compound, space group, system, method, remark, result
Mg2Cd4S4TeSe, Cm, -, GLLB-SC, -, conduction-band effective mass 0.20 m_e
TiPtSe3Te, P3m1, "neutral Se-on-Te antisite, 24 atoms/cell", r²SCAN+D3(BJ), -, average DOS within approximately ±0.4 eV of the Fermi level 0.389 states/eV per atom
AuCu3, I4/mmm, "(100) slab, 5.6 Å slab", r²SCAN+SOC, -, electron work function 4.73 eV
RhPt2B, Pmmn, "neutral Pt-on-Rh antisite, 32 atoms/cell", DFT (PBEsol), -, average DOS within approximately ±0.4 eV of the Fermi level 0.669 states/eV per atom
InAl4N4Sb, I-4, -, TPSS, doubtful, directional harmonic mean hole mass ⟨1/m_h*⟩⁻¹ 1.508 m_e
Au5Sn, R32, "Re on the Sn site, sublattice concentration 1/4", PET-OMat-S (machine-learned potential), -, substitutional energy 2.82 eV
Zr2Ru2Ir3Rh, Fmmm, -, r2SCAN meta-GGA, -, "average DOS within approximately ±0.4 eV of the Fermi level 0.923 states/eV per atom; energy of mixing ΔE_mix (reference states: ZrRuIr2 and ZrRuRh2, both in space group P4/mmm) -2.071 meV/atom"
Ca4FeO5, I4/m, -, DFT (PBEsol), -, average DOS within approximately ±0.2 eV of the Fermi level 0.404 states/eV per atom; spin polarisation near the Fermi level -100 %; max. atomic spin moment m_s 3.510 μB
Mg4Pd3Au, R-3m, "(11-20) slab, 11.2 Å slab", r²SCAN+D3(BJ)-ATM, -, electron work function 4.12 eV
ordered PbSnS1.5Se0.5, P4mm, "neutral S-on-Se antisite, 32 atoms/cell", HSE06 hybrid DFT, "doubtful: the cells may differ in a second way, such as a distortion that only some of them made, so their differences needn't come from the stated change", calculated maximum gap around the Fermi energy 0.762 eV
Co2PdNi, I-4m2, "neutral Pd vacancy, 32-atom cell, from the pure elements", DFT (PBEsol), -, formation enthalpy 1.99 eV
HfPdSb, Pnma, "(010) slab, 4.4 Å slab", HSE06 hybrid DFT, doubtful: it includes the strain energy of another functional's geometry, surface energy per unit area 0.98 J/m^2